Computed values

Zn$_2$PtNiZr$_2$Mg$_2$ in #115 by r2SCAN -> absolute value of the nuclear quadrupole coupling constant of zirconium 6.80 MHz, highest-frequency Zr NQR line 1.80 MHz, EFG V$_{zz}$ (Ni) 0.17 ×10²¹ V/m², (V$_{xx}$ − V$_{yy}$)/V$_{zz}$ at the Ni site 0.00, absolute value of the nuclear quadrupole coupling constant of nickel 0.682 MHz, highest-frequency Ni NQR line 0.341 MHz
Ga-1212 (GaCu$_2$PrSr$_2$O$_7$) by r2SCAN -> hole effective mass along the b axis 0.34 m0, c-axis hole effective mass 0.52 m0
V6CrAl in Pm-3 by r2SCAN -> ⟨q$_{Bader}$⟩(V) 0.21 e, ⟨q$_{Bader}$⟩(Cr) -0.77 e, ⟨q$_{Bader}$⟩(Al) -0.48 e
Ga$_2$RhNiSr in #119 by r2SCAN -> absolute value of the nuclear quadrupole coupling constant of gallium 12.3 MHz, highest-frequency Ga NQR line 6.84 MHz
Sn$_4$Au$_3$CuLa$_2$ in #115 by r2SCAN -> formation energy -0.62 eV per atom
Al$_2$CuZr$_8$ in #123 by r2SCAN -> Re(ε) at 633 nm -2.2, ε$_2$ at 633 nm 24
MgY$_4$La in #123 by r2SCAN -> formation energy -0.02 eV per atom
Na$_3$SbO$_9$P$_2$ in #19 by r2SCAN -> calculated smallest valence-to-conduction band separation at the same k-point 3.74 eV, calculated band gap with SOC 3.71 eV
TlRb$_4$Br$_6$ in #128 by r2SCAN+rVV10 -> D(E$_F$) with spin-orbit interaction 0.14 per eV per atom
IrLa$_4$Se$_2$S in #10, 193Ir Mössbauer spectrum by r2SCAN+rVV10 -> Ir Mössbauer isomer shift with respect to iridium metal 3.69 mm/s
C$_7$H$_3$Cl$_2$N in #12 by r2SCAN+rVV10 shifted to the HSE06 gap -> optical absorption edge at 1 μm⁻¹ (direct transitions only) 4.27 eV, calculated E$_{onset}$ − E$_g$ 0.15 eV, optical absorption edge at 10 μm⁻¹ (direct transitions only) 4.35 eV, 589 nm absorption coefficient due to k-conserving transitions 0.00 per μm, limiting efficiency of a 0.5-micrometre-thick solar cell based on the direct absorption spectrum 0.0 %
Sn$_2$Pd$_2$Mg$_2$La in #166 by r2SCAN -> (ρλ)_max (worst transport axis) 23.8 ×10⁻¹⁶ Ω m²